DFT results

a-InGaZnO4, In atom (neighbours O at 2.02, 2.11, 2.11, 2.18 and 2.34 Å; nearest metal Ga at 2.90 Å; 2.34 Å from the defect) at an O vacancy (charge +1; the missing O was bonded to 3 In and 1 Zn; nearest metals Zn at 1.8 Å, In at 2.0 Å, In at 2.3 Å, In at 2.5 Å and Ga at 3.6 Å); DFT (r2SCAN) (remark: not checked against measurements; a learned potential made the glass; this method's Ga and In couplings were 30 to 70% too small in two measured radicals; the isotropic part lacks core polarization; this form is never the stable one in HSE06); a_iso(¹¹⁵In): 265 MHz; ¹¹⁵In HFCC (smallest-magnitude principal component): 250 MHz; principal hyperfine parameter A_ii of ¹¹⁵In (second largest in magnitude): 251 MHz; principal value of A(¹¹⁵In) with the largest magnitude: 294 MHz